Relaxed structures from a DFT study of the ligand transfer F* + SiHCl(CH3)2 → Cl* + SiHF(CH3)2, which hands Cl to a top In atom (originally bonded to 3 O and 3 F) on fluorinated bixbyite In2O3(111), with 3.4 F per nm²

They can include metastable forms and reference structures, such as a clean host or a free molecule. Learned potentials proposed many of the starting structures, and made any amorphous part.

A slab (C2ClF12H7In48O66Si), relaxed in r2SCAN+rVV10 with the first 43 atoms held:
137
Lattice="14.3236 0 0 -7.1618 12.4046 0 0 0 27.5" pbc="T T F"
F 4.151 0.143 6.001
F 12.12 3.526 6
F 5.206 8.733 6
F -0.077 6.39 6.285
F 1.662 9.144 6.285
F -1.592 9.274 6.285
O 3.451 6.006 6.653
O -3.689 6.41 6.653
O 0.23 12.391 6.653
O 8.844 3.03 6.839
O 5.36 3.228 6.839
O 7.274 6.145 6.839
O 10.521 0.148 6.889
O 2.026 3.216 6.889
O 8.93 9.039 6.889
In -1.907 5.341 7.19
In 3.485 8.084 7.189
In -1.586 11.382 7.19
In 3.672 1.929 7.34
In 7.034 1.99 7.258
In 10.812 2.217 7.339
In 9.079 5.097 7.258
In 5.366 5.315 7.258
In 6.993 8.256 7.339
In -0.003 8.269 7.433
In 1.715 5.209 7.535
In -3.512 8.311 7.535
In 1.789 11.287 7.535
In 0.351 2.24 7.654
In -5.401 10.977 7.653
In 5.042 11.591 7.654
O 1.878 0.639 7.798
O 12.827 1.309 7.797
O 6.772 10.455 7.797
O -0.246 4.362 8.107
O 3.502 10.012 8.106
O -3.265 10.432 8.107
O 5.278 0.785 8.201
O 11.001 4.179 8.202
O 5.2 7.438 8.201
O -1.668 7.31 8.318
O 1.661 7.307 8.317
O -0.001 10.191 8.318
O 7.321 2.231 9.336
O 5.455 4.941 9.326
O 8.716 5.193 9.331
O 10.55 1.839 9.548
O 3.48 2.344 9.532
O 7.449 8.213 9.533
O 1.933 4.879 9.708
O -3.914 8.283 9.705
O 1.966 11.647 9.713
O 0.296 2.03 9.833
O -5.562 11.138 9.83
O 5.264 11.651 9.831
In 2.06 0.87 10.145
In 12.546 1.353 10.142
In 6.881 10.181 10.149
In 5.416 1.29 10.204
In 10.489 4.037 10.206
In 5.571 7.061 10.206
In 0.002 4.155 10.319
In -3.583 10.33 10.305
In 3.575 10.335 10.31
In 7.16 4.12 10.368
In 8.76 1.192 10.503
In 3.823 4.222 10.458
In 1.78 6.928 10.481
In 8.898 6.973 10.46
In -2.064 7.389 10.473
In 0.271 10.484 10.473
O -0.3 6.253 10.804
O 1.9 9.034 10.791
O -1.612 9.534 10.779
O -1.922 3.396 10.917
O 5.188 9.037 10.925
O -3.263 12.374 10.928
O 6.868 0.051 11.132
O 10.827 5.921 11.116
O 3.771 6.42 11.116
O 5.592 3.043 11.378
O 8.887 3.297 11.394
O 7 6.021 11.378
O 1.661 0.975 12.285
O 12.663 0.964 12.292
O 7.171 10.48 12.29
O 9.103 0.791 12.534
O 0.252 3.949 12.536
O 3.325 4.084 12.46
O 9.02 7.47 12.466
O -3.902 10.212 12.498
O 3.644 10.672 12.498
O 1.51 6.979 12.787
O -1.903 7.621 12.802
O 0.353 10.208 12.8
In -0.346 6.066 13.027
In 2.104 9.103 12.989
In -1.783 9.678 12.963
In -1.708 3.076 13.071
In 5.362 9.4 13.092
In -3.683 12.349 13.092
In 0.011 0.001 13.155
In 7.253 0.02 13.312
In 3.5 6.065 13.309
In 10.636 6.334 13.304
In 10.898 0.192 13.437
In 1.895 2.928 13.437
In 8.736 9.297 13.429
In 8.95 2.947 13.478
In 5.22 3.18 13.455
In 7.274 6.281 13.458
O -2.046 5.048 13.736
O 3.792 8.141 13.749
O -1.815 11.608 13.758
O 7.03 2.126 13.871
O 8.952 5.046 13.887
O 5.455 5.246 13.874
O 3.659 1.843 14.003
O 10.899 2.273 13.986
O 6.919 8.305 14.001
F 0.069 1.877 14.331
F -5.544 11.423 14.318
F 5.541 11.51 14.323
F -4.142 8.174 14.637
F 2.213 4.751 14.653
Cl 1.997 11.708 15.162
F -0.212 6.725 15.274
H -0.636 3.704 16.091
H -3.059 5.451 16.194
H -2.937 7.209 16.413
H 0.945 4.305 16.627
Si -0.746 6.084 16.709
C -0.129 4.35 16.811
C -2.583 6.242 16.778
H -0.082 6.966 17.698
H -0.329 3.946 17.807
H -2.919 6.14 17.814

A slab (C2ClF12H7In48O66Si), relaxed in r2SCAN+rVV10 with the first 43 atoms held:
137
Lattice="14.3236 0 0 -7.1618 12.4046 0 0 0 27.5" pbc="T T F"
F 4.151 0.143 6.001
F 12.12 3.526 6
F 5.206 8.733 6
F -0.077 6.39 6.285
F 1.662 9.144 6.285
F -1.592 9.274 6.285
O 3.451 6.006 6.653
O -3.689 6.41 6.653
O 0.23 12.391 6.653
O 8.844 3.03 6.839
O 5.36 3.228 6.839
O 7.274 6.145 6.839
O 10.521 0.148 6.889
O 2.026 3.216 6.889
O 8.93 9.039 6.889
In -1.907 5.341 7.19
In 3.485 8.084 7.189
In -1.586 11.382 7.19
In 3.672 1.929 7.34
In 7.034 1.99 7.258
In 10.812 2.217 7.339
In 9.079 5.097 7.258
In 5.366 5.315 7.258
In 6.993 8.256 7.339
In -0.003 8.269 7.433
In 1.715 5.209 7.535
In -3.512 8.311 7.535
In 1.789 11.287 7.535
In 0.351 2.24 7.654
In -5.401 10.977 7.653
In 5.042 11.591 7.654
O 1.878 0.639 7.798
O 12.827 1.309 7.797
O 6.772 10.455 7.797
O -0.246 4.362 8.107
O 3.502 10.012 8.106
O -3.265 10.432 8.107
O 5.278 0.785 8.201
O 11.001 4.179 8.202
O 5.2 7.438 8.201
O -1.668 7.31 8.318
O 1.661 7.307 8.317
O -0.001 10.191 8.318
O 7.313 2.242 9.328
O 5.454 4.943 9.325
O 8.716 5.207 9.326
O 10.556 1.843 9.539
O 3.477 2.338 9.538
O 7.447 8.218 9.533
O 1.933 4.871 9.709
O -3.911 8.289 9.707
O 1.968 11.646 9.703
O 0.292 2.025 9.839
O -5.563 11.141 9.835
O 5.261 11.651 9.836
In 6.879 10.183 10.147
In 2.053 0.871 10.166
In 5.417 1.285 10.209
In 12.542 1.349 10.159
In 10.49 4.047 10.204
In 5.569 7.065 10.205
In 0.001 4.143 10.33
In -3.581 10.333 10.31
In 3.571 10.335 10.309
In 7.161 4.132 10.364
In 8.756 1.201 10.463
In 3.826 4.218 10.456
In 1.779 6.917 10.476
In 8.899 6.981 10.459
In -2.06 7.391 10.474
In 0.272 10.488 10.467
O -0.304 6.239 10.805
O 1.891 9.027 10.778
O -1.605 9.537 10.782
O -1.931 3.393 10.931
O 5.181 9.04 10.93
O -3.27 12.378 10.937
O 6.872 0.042 11.127
O 10.83 5.928 11.117
O 3.773 6.419 11.113
O 5.602 3.042 11.376
O 8.885 3.325 11.381
O 7 6.032 11.377
O 1.646 0.972 12.327
O 12.668 0.964 12.32
O 7.167 10.467 12.289
O 9.119 0.837 12.461
O 3.34 4.084 12.46
O 9.026 7.477 12.464
O -3.887 10.214 12.507
O 3.614 10.659 12.504
O 0.248 3.919 12.552
O 1.516 6.958 12.767
O -1.894 7.625 12.798
O 0.375 10.202 12.826
In -0.345 6.055 13.025
In 2.105 9.072 12.965
In -1.764 9.683 12.967
In -1.75 3.082 13.087
In 5.356 9.396 13.099
In -3.658 12.347 13.102
In 7.159 12.364 13.173
In 7.33 0.001 13.321
In 3.519 6.059 13.306
In 10.639 6.343 13.304
In 10.833 0.174 13.44
In 8.742 9.294 13.438
In 1.933 2.947 13.46
In 8.949 2.954 13.46
In 5.256 3.167 13.454
In 7.282 6.283 13.457
O -2.048 5.056 13.747
O 3.79 8.132 13.758
O -1.776 11.615 13.754
O 7.056 2.106 13.881
O 8.959 5.052 13.883
O 5.473 5.236 13.873
O 3.697 1.841 13.995
O 10.87 2.25 14.011
O 6.919 8.302 14.003
F -5.545 11.363 14.332
F 5.473 11.444 14.312
F -4.139 8.159 14.645
F 1.955 11.914 14.644
F 2.245 4.792 14.659
Cl 0.044 1.868 14.965
F -0.163 6.894 15.219
H -2.781 5.51 16.27
H -2.941 7.274 16.39
H -0.158 4.118 16.699
C -2.45 6.396 16.816
Si -0.612 6.525 16.772
H 1.327 5.027 16.993
C 0.264 4.972 17.232
H -0.115 7.699 17.526
H -2.787 6.298 17.852
H 0.155 4.785 18.303
